At the RPBE//r2SCAN+rVV10 level, the reaction O-AlMe(OiPr)* + H2O → O-Al(OH)(OiPr)* + CH4 (co-reactant's ligand exchange; following O-H* + AlMe2(OiPr) → O-AlMe(OiPr)* + CH4; the grafted Al is bonded to two O of the surface) on amorphous InGaZnO4 with 6.9 OH per nm² (1.16 nm² cell) (remark: r2SCAN+rVV10 missed its lab check on barriers; one patch of a glass that a learned potential made) shows an Ea from the adsorbed state of 1.09 eV, a saddle-point energy relative to the separated reactants of 0.85 eV and an Ea,rev (from adsorbed products) of 2.03 eV.
According to HSE06-D3(BJ)//r2SCAN+rVV10, the reaction triazole → C2H2N3* + H* (by N-H scission, opening one of the surface's Si-O bonds; triazole = 1,2,4-triazole) on amorphous SiO₂ with 4.1 OH/nm² (1.45 nm² supercell) (remark: r2SCAN+rVV10 missed its lab check on barriers; one patch of a glass that a learned potential made; the slab has a lower form) has an activation barrier relative to the adsorbed state of 1.55 eV and an ETS − E(separated reactants) of 0.32 eV.
At the HSE06-D3(BJ)//r2SCAN+rVV10 level, the ligand transfer F* + SiHCl(CH3)2 → H* + SiFCl(CH3)2, which hands H to a top Al atom (originally bonded to 3 O and 3 F) on fluorinated alpha-Al₂O₃(0001), 15.3 F/nm² (1.37 nm² surface cell) (remark: r2SCAN+rVV10 missed its lab check on barriers) shows an Ea from the adsorbed state of 2.97 eV, a transition-state energy vs. reactants at infinite separation of 2.58 eV, a reverse activation barrier relative to the adsorbed products of 2.37 eV and a maximum energy climb along the path through desorption, from any state to a later one of 2.97 eV.
At the r2SCAN+rVV10 level, the reaction N (adatom) + Si (top layer) → N (top layer) + Si (adatom) (an adatom's exchange into the top layer) on adsorbate-free Si(001)-(2×1) (2.36 nm² surface cell) (remark: not checked against measurements; a bare dimer is flat rather than buckled in some state; its electronic state is in doubt) shows an activation barrier of 1.13 eV and an energy barrier of the reverse step of 0.36 eV.
According to RPBE//r2SCAN+rVV10, the ligand transfer F* + HCl → Cl* + HF, which hands Cl to a top Hf atom (originally bonded to 6 F) on a-HfF₄ (1.39 nm² surface cell) (remark: r2SCAN+rVV10 missed its lab check on barriers; one site of one small amorphous model) has an Ea from the adsorbed state of 0.42 eV, a transition-state energy vs. reactants at infinite separation of 0.54 eV, a reverse activation barrier relative to the adsorbed products of 0.12 eV and a maximum energy climb along the path through desorption, from any state to a later one of 0.54 eV.
At the rev-vdW-DF2//r2SCAN+rVV10 level, the etch step *Pt + *OH + HF(g) → *Pt-F + H2O(g) (HF turning OH into H2O; once the site has reacted with 1 HF) on Pt(111), with a quarter layer of O in fcc hollows (2×2) (1.07 nm² cell) (remark: not checked against measurements; a lower path may exist; its electronic state is in doubt) shows an Ea from the adsorbed state of 0.08 eV, a transition-state energy vs. reactants at infinite separation of -0.32 eV, a reverse activation barrier relative to the adsorbed products of 0.49 eV and a maximum energy climb along the path through desorption, from any state to a later one of 1.30 eV.
At the r2SCAN+rVV10 level, the ligand transfer F* + SiHCl(CH3)2 → Cl* + SiHF(CH3)2, which hands Cl to a top Mg atom (originally bonded to 5 F) on MgF₂ surface with (110) orientation (1.58 nm² surface cell) (remark: this method missed its lab check on barriers) shows an Ea from the adsorbed state of 0.85 eV, a transition-state energy vs. reactants at infinite separation of -0.16 eV and a reverse activation barrier relative to the adsorbed products of 0.46 eV.
At the r2SCAN+rVV10 level, the reaction H* + H* → H2(g) (recombinative desorption) at neighbouring atoms of two dimers in one row (Ge-H and Si-H) on (001)-(2×1) surface of Ge, clean away from the reaction site (2.56 nm² surface cell) (remark: this method missed its lab check on barriers) shows an activation barrier of 1.80 eV and an Ea,rev (from adsorbed products) of 0.37 eV.
At the rev-vdW-DF2 on r2SCAN+rVV10 geometries level, the reaction Si-C + HF → Si-F + H-C of one molecule with one Si-C bond in organosilicate glass (SiCOH) with 25% of its bridges as Si-CH₂-Si (Si₃₂C₁₆O₄₈H₃₂ model) (for the bond with the lowest-lying transition state identified) (remark: barely checked against measurements; the glass is a bond-switching model; probably about 0.2 eV too low, to judge by coupled cluster on molecules) shows an activation energy relative to the molecule's lowest-energy state next to the bond of 1.59 eV.
At the HSE06-D3(BJ)//r2SCAN+rVV10 level, the reaction NH2* + APTES → C9H22NO3Si* + NH3 (APTES = (3-aminopropyl)triethoxysilane) on a-Si₃N₄ with 4.3 NH₂/nm² and 4.3 NH/nm² (1.16 nm² supercell) (remark: r2SCAN+rVV10 missed its lab check on barriers; crowded by its periodic images; its edge-sharing tetrahedra may be unusually reactive; one patch of a glass that a learned potential made; the slab has a lower form) shows an activation barrier relative to the adsorbed state of 1.75 eV and an ETS − E(separated reactants) of 0.30 eV.
At the rev-vdW-DF2//r2SCAN+rVV10 level, the reaction BH* → B* + H* (decomposition of an adsorbed fragment; the group's H moves to a surface Ge atom that is bonded to its site) bridging neighbouring atoms of two dimers in one row (Ge and Ge) on (001)-(2×1) surface of Ge, clean away from the reaction site (2.56 nm² surface cell) (remark: r2SCAN+rVV10 missed its lab check on barriers; a higher saddle may lie on the way; other bonds change too; the surface rearranged as it relaxed) shows an activation barrier of 1.86 eV and an energy barrier of the reverse step of 0.94 eV.
According to ωB97M-V//r2SCAN+rVV10, the etch step (*Si)GeH2F + HF(g) → *SiH + GeH2F2(g) (HF breaking the last Ge-Si back bond) on Si(111), with one H on each top Si atom (1.15 nm² cell) (remark: r2SCAN+rVV10 missed its lab check on barriers) has an Ea from the adsorbed state of 2.01 eV, a transition-state energy vs. reactants at infinite separation of 1.61 eV and a reverse activation barrier relative to the adsorbed products of 1.93 eV.